DFT results

Al4P2S3 (Cmc21) | a calculation of effective masses (r²SCAN on HSE06's structure, without spin-orbit coupling) (remark: or more) | largest principal effective mass of holes: 50 mₑ
α-GaGeTe | r²SCAN+rVV10 | largest principal effective mass of holes: 0.76 mₑ | splitting between the top two valence bands at the VBM: 0.79 eV | minimum interband spacing to the next-higher band over near-edge electron states: 0.57 eV | minimum splitting between the top two valence bands near the VBM: 0.69 eV | maximum electron or hole effective mass over all directions: 0.76 mₑ
TlSbO3 (#163) | r2SCAN | largest principal effective mass of holes: 1.34 mₑ | splitting between the top two valence bands at the VBM: 1.14 eV | minimum interband spacing to the next-higher band over near-edge electron states: 0.00 eV | minimum splitting between the top two valence bands near the VBM: 0.64 eV | absolute CBM offset between spin channels: 0.00 eV | magnitude of the exchange splitting of the valence band edge: 0.00 eV
AgCu2NbSe4 (#111) | r2SCAN | largest principal effective mass of holes: 1.088 mₑ | splitting between the top two valence bands at the VBM: 0.00 eV
Tl2HfSe3 (#11) | r²SCAN+rVV10 | largest principal effective mass of holes: 0.95 mₑ | splitting between the top two valence bands at the VBM: 0.79 eV | minimum interband spacing to the next-higher band over near-edge electron states: 0.00 eV | minimum splitting between the top two valence bands near the VBM: 0.62 eV | absolute CBM offset between spin channels: 0.00 eV | magnitude of the exchange splitting of the valence band edge: 0.00 eV
LaAgSe2 (#113) | r2SCAN | largest principal effective mass of holes: 0.85 mₑ | splitting between the top two valence bands at the VBM: 0.42 eV | minimum interband spacing to the next-higher band over near-edge electron states: 0.61 eV | minimum splitting between the top two valence bands near the VBM: 0.36 eV
orthorhombic PbBr2 | r²SCAN+rVV10 | largest principal effective mass of holes: 3.11 mₑ | splitting between the top two valence bands at the VBM: 0.06 eV | minimum interband spacing to the next-higher band over near-edge electron states: 0.00 eV | minimum splitting between the top two valence bands near the VBM: 0.00 eV | average effective mass of the heavier carrier: 1.85 mₑ | ratio of the larger to the smaller of the average electron and hole effective masses: 2.36
Ba3SnSe3S (#160) | r2SCAN | largest principal effective mass of holes: 0.40 mₑ | density of states effective mass of holes mdh: 0.33 mₑ | splitting between the top two valence bands at the VBM: 1.95 eV | minimum splitting between the top two valence bands near the VBM: 1.81 eV
Cd5Te4Cl2 (#115) | r²SCAN+rVV10 | largest principal effective mass of holes: 21.9 mₑ | splitting between the top two valence bands at the VBM: 0.00 eV | minimum interband spacing to the next-higher band over near-edge electron states: 1.35 eV | minimum splitting between the top two valence bands near the VBM: 0.00 eV | absolute CBM offset between spin channels: 0.00 eV | magnitude of the exchange splitting of the valence band edge: 0.00 eV
KFeS2 (#15) | r2SCAN | largest principal effective mass of holes: 6.106 mₑ | splitting between the top two valence bands at the VBM: 0.35 eV
PtRhSe2I2 (P2/m) | r²SCAN+rVV10 | largest principal effective mass of holes: 7.81 mₑ | splitting between the top two valence bands at the VBM: 0.49 eV | minimum interband spacing to the next-higher band over near-edge electron states: 0.73 eV | minimum splitting between the top two valence bands near the VBM: 0.25 eV | electron mass mn* along the lightest direction parallel to the layers: 0.44 mₑ | in-plane electron mass anisotropy m*_max/m*_min: 2.3
Na2FeAgAs2 (#115) | r2SCAN (remark: or more) | largest principal effective mass of holes: 50 mₑ
CuScTe2 (P63mc) | PBE | largest principal effective mass of holes: 0.71 mₑ | density of states effective mass of holes mdh: 1.21 mₑ | splitting between the top two valence bands at the VBM: 0.03 eV | minimum splitting between the top two valence bands near the VBM: 0.00 eV | electron Fermi surface complexity factor: 6.1
Si7AsH7 (#6) | r²SCAN+rVV10 (remark: or more) | largest principal effective mass of holes: 50 mₑ
BaSrCa2Sn2 (#99) | r²SCAN+rVV10 | largest principal effective mass of holes: 3.65 mₑ | splitting between the top two valence bands at the VBM: 0.00 eV | minimum interband spacing to the next-higher band over near-edge electron states: 0.48 eV | minimum splitting between the top two valence bands near the VBM: 0.00 eV | average effective mass of the heavier carrier: 0.86 mₑ | electron–hole directional contrast: 12.4
Cu3In3Se4Br4 (#81) | r²SCAN+rVV10 | largest principal effective mass of holes: 8.95 mₑ | splitting between the top two valence bands at the VBM: 0.00 eV | minimum interband spacing to the next-higher band over near-edge electron states: 1.27 eV | minimum splitting between the top two valence bands near the VBM: 0.00 eV | mean conduction-band effective mass parallel to the layers: 0.14 mₑ